Computed values

Compound; Symmetry; Theory; Result; measured
HgIn4P4S; R3m, #160; hybrid DFT (HSE06); "theoretical Eg^dir 1.17 eV; theoretical energy gap including spin-orbit interaction 1.13 eV; theoretical SOC-corrected minimum direct gap 1.13 eV"; -
LiPb2OsO6; I4/m, #87; DFT (r2SCAN); "n(Pb 6s) per atom summed over filled states 1.8; occupied Pb 6s band centre relative to EF -6.69 eV; n(Pb 6p) per atom summed over filled states 0.9; occupied Pb 6p band centre relative to EF -4.42 eV; n(Os 5d) per atom summed over filled states 4.9; occupied Os 5d band centre relative to EF -6.02 eV"; -
Y5O4(TeO3)2Br3; C2/m; DFT (r2SCAN); "avg. Bader vol. (Y) 13.0 Å3; avg. Bader vol. (Te) 18.4 Å3; avg. Bader vol. (Br) 35.0 Å3; avg. Bader vol. (O) 14.2 Å3"; -
TiMn4Sn; F-43m, #216; DFT (r2SCAN); mean atomic volume 14.6 Å3/atom; -
SnO; Cmce; r²SCAN+rVV10; ρ_calc 6.33 g cm⁻³; SnO (P4/nmm): density = 6.45 g/cm³ (given as specific gravity)
MnGe2O6; P42/mnm, #136; hybrid DFT (HSE06); theoretical Eg^dir 2.79 eV; -
Ta3Rh4Cu; Pmma, #51; DFT (r2SCAN); "reflectance (λ = 450 nm) 55 %; reflectance (λ = 550 nm) 58 %; reflectance (λ = 633 nm) 58 %; reflectance (λ = 650 nm) 58 %"; -
Mg2Ru2Sn; P4/mbm; DFT (r2SCAN); "ruthenium 4d density of states at the Fermi energy per eV per ruthenium atom 1.19; tin 5s density of states at the Fermi energy per eV per tin atom 0.006; tin 5p density of states at the Fermi energy per eV per tin atom 0.090"; -
RhPdSb4; P21/c, #14; hybrid DFT (HSE06); theoretical energy gap including spin-orbit interaction 0.00 eV; -
Ti2AuIn; Pmmn, #59; DFT (r2SCAN); DOS at EF with SOC 0.46 per eV per atom; -
CeIrSi3; I4mm, #107; DFT (r2SCAN); "reflectance (λ = 450 nm) 48 %; reflectance (λ = 550 nm) 52 %; reflectance (λ = 633 nm) 56 %; reflectance (λ = 650 nm) 55 %"; -
InWO4F; C2/m; DFT (r2SCAN); energy separation between the two highest valence bands 0.01 eV; -